DFT results

## a free-standing (211) film of 5 cation layers cut from antipolar orthorhombic (Pbca) Hf0.5Zr0.5O2, indexed on a 10.0 × 5.2 × 5.1 Å cell, Hf and Zr in alternate planes, with 8 H2O taken up on each face per 90 Å² cell
LDA on r2SCAN+rVV10 geometries results
remark: not checked against measurements
energy with respect to the bulk monoclinic (P21/c) phase and isolated H₂O at 0 K: -165.3 meV per cation
energy of the parent bulk crystal relative to the bulk monoclinic (P21/c) phase: 26.8 meV per cation

## substrate-free HfO₂ film 8 cation layers thick, cut parallel to the (110) plane of the tetragonal P42/nmc crystal, hkl in the 3.6 × 3.6 × 5.2 Å cell setting, 2 H₂O/26 Å² adsorbed on each face
r2SCAN on r2SCAN+rVV10 geometries results
remark: not checked against measurements; it may have no barrier to the lower form; only metastable
energy with respect to the bulk monoclinic (P21/c) phase and isolated H₂O at 0 K: 89.5 meV per cation

## freestanding ZrO₂ membrane with (011) faces and 8 cation layers, derived from the centrosymmetric Pbcn polymorph, hkl in the 5.0 × 5.6 × 5.2 Å cell setting, 3 H₂O/38 Å² adsorbed on each face
one-shot HSE06 on r2SCAN+rVV10 orbitals and geometries results
remark: not checked against measurements; the Pbcn crystal isn't quite a minimum
energy with respect to the bulk monoclinic (P21/c) phase and isolated H₂O at 0 K: 92.8 meV per cation